Task: estimate the r2SCAN+rVV10 result for Sb(0001) on ZnO(10−10) (remark: this method failed a lab check: a work of adhesion's change between two substrates).
Answer: work of separation 0.570 J/m², work of adhesion (at most twice the metal's surface energy) 0.575 J/m² and contact angle 24.2 degrees

Q: What does r2SCAN+rVV10 give for the Bi3Se4(0001) (R-3m)/BaF2(111) (Fm-3m) interface?
A: The shortest distance across is 3.32 Å and the interface dipole is 0.483 eV.

Q: What does r2SCAN+rVV10 with HSE06 band edges give for a PrPt2(110) (Fd-3m)/Si(110) (Fd-3m) stack (remark: this method failed a lab check: a barrier's change between two metals on one substrate; 4f levels left out)?
A: The electron barrier is 0.538 eV and the hole barrier is 0.578 eV.

Q: What does r2SCAN+rVV10 give for Ir(001) on TiO2-ended SrTiO3(001) (cubic perovskite structure)?
A: The spacing is 2.07 Å.

Q: What does r2SCAN+rVV10 give for the Hf5Te4(110) (I4/m)/Ta2C(01-11) (P-3m1) interface?
A: The work of separation is 1.88 J/m², the shortest distance across is 2.35 Å and the contact potential is -1.01 eV.

Q: What does r2SCAN+rVV10 with HSE06 band edges give for GaF3(01-12) (R-3c)/IrF3(01-12) (R-3c)?
A: The valence offset (film less substrate) is -4.30 eV and the conduction offset (film less substrate) is 0.235 eV.

Q: What does r2SCAN+rVV10 give for the NiWO4(010) (P2/c)/ZnWO4(010) (P2/c) interface, fit 2?
A: The work of separation is 1.65 J/m², the shortest distance across is 2.09 Å and the interface dipole is 0.183 eV.

Task: estimate the r2SCAN+rVV10 with HSE06 band edges result for a Na(100) (Im-3m)/GaSb(100) (F-43m) stack, fit 2 (remark: this method failed a lab check: a barrier's change between two metals on one substrate).
Answer: electron barrier 0.252 eV and hole barrier 0.362 eV

Q: What does r2SCAN+rVV10 with HSE06 band edges give for CuInSe2(110) (I-42d)/LiZnP(110) (F-43m)?
A: The valence offset (film less substrate) is -0.300 eV and the conduction offset (film less substrate) is -1.41 eV.

Q: What does r2SCAN+rVV10 give for the Co(10-11) (P63/mmc)/ZnCl2(100) (Pna21) interface?
A: The shortest distance across is 2.44 Å and the interface dipole is -0.583 eV.

Q: What does an estimate of the branch point (r2SCAN) give for BiMg2InO6 (R3)?
A: The height of the branch point above the valence-band top is 3.23 eV.

Task: estimate the r2SCAN with hybrid band edges result for an a-Y0.8Al0.2O0.91N0.39/4H-SiC stack (remark: a learned potential made the glass; this method failed a lab check: barrier for electrons).
Answer: electron barrier -0.0960 eV

Task: estimate the r2SCAN+rVV10 result for the Ti3AlC2(0001) (P63/mmc)/AlGaN2(010) (Pmc21) [wurtzite (10-10)] interface.
Answer: shortest distance across 2.04 Å and interface dipole 0.782 eV

Task: estimate the r2SCAN+rVV10 result for the Au(100) (Fm-3m)/HfN(100) (Fm-3m) interface.
Answer: work of separation 2.61 J/m², shortest distance across 2.74 Å and contact potential 3.04 eV

Q: What does PBEsol give for the (110) face of Ir2GaAl (P4/mmm)?
A: The work function is 5.1 eV.

Q: What does r2SCAN+rVV10 give for the Ti(10-10) (P63/mmc)/PbClF(001) (P4/nmm) interface (remark: this method failed a lab check: work of separation)?
A: The work of separation is 1.70 J/m².

Task: estimate the r2SCAN result for a Cr3Si/InAs(100) stack.
Answer: interface energy 1.96 J/m²

Task: estimate the r2SCAN+rVV10 with HSE06 band edges result for Ar(100) (Fm-3m)/V2O5(001) (P21/m), fit 2.
Answer: valence offset (film less substrate) -1.19 eV and conduction offset (film less substrate) 6.39 eV

Q: What does r2SCAN give for Pd8Ge (I4/mmm)?
A: The magnetic moment is 0.0 μB/atom.

Q: What does r2SCAN+rVV10 give for the BiGaO3(010) (Pcca)/4H SiC(11-20) interface?
A: The work of separation is 1.21 J/m², the shortest distance across is 1.72 Å and the interface dipole is -2.24 eV.

Q: What does r2SCAN+rVV10 give for the BaAgSb(0001) (P63/mmc)/AlPO4(0001) (P3121) interface?
A: The shortest distance across is 2.61 Å.

Task: estimate the r2SCAN+rVV10 result for the Ta2C(01-11) (P-3m1)/SnO2(101) (P42/mnm) interface (remark: this method failed a lab check: work of separation).
Answer: work of separation 4.07 J/m²

Task: estimate the HSE06 with r2SCAN's spin-orbit shift result for TiNBr on GeS (remark: unreliable, as it has next to no gap).
Answer: calculated lower sheet's gap 2.38 eV and calculated upper sheet's gap 1.60 eV

Experiment gives Au on AlSb a Schottky barrier for electrons of 1.03 eV (300 K, n-type, chemically etched surface, I-V) and a Schottky barrier for holes of 0.55 eV (298 K, vacuum-cleaved surface, photoresponse).
Task: estimate the r2SCAN+rVV10 with HSE06 band edges result for an Au(111) (Fm-3m)/AlSb(111)A (F-43m) stack, fit 2 (remark: this method failed a lab check: a barrier's change between two metals on one substrate).
Answer: electron barrier 0.949 eV and hole barrier 0.605 eV